DFT results

When the (101) surface of Zr3Au2In (space group P4/mmm) (12.0 Å film) is calculated with PBEsol, the surface energy is 1.8 J/m2.
When Cd3Zn2Se3Te2 (space group Cm) is calculated with PBEsol+D3(BJ) (remark: doubtful: it includes the strain energy of another functional's geometry), the energy of formation is -0.3 eV/atom.
When a (010)-oriented surface of SrCa2Te3 (space group Immm) (6.4 Å thick layer) is calculated with HSE03, the ionization energy is 5.1 eV.
We ran r2SCAN on Pt replacing Zn (Pt_Zn) in 2H-ZnS (1 of 18 replaced) and found that its substitution energy is 3.3 eV.
When K2LiAgTiS4 (space group P1) is calculated with mBEEF, the median energy of the optical transitions is 5.051 eV.
When the (10-10) surface of FeCo3Pd2 (space group P-3m1) (6.8 Å film) is calculated with HSE06, the work function is 4.5 eV.
When a (010)-oriented surface of LiC2HO2 (space group P-1) (14.1 Å thick layer) is calculated with N12, the surface energy is 0.3 J/m2.
When a neutral Si-site vacancy (V_Si) in Hf2NiSi2 (space group P4/mbm) (30-atom host supercell) is calculated with HSE06, the density of states within about 0.4 eV of the Fermi level is 0.297 states/eV per atom.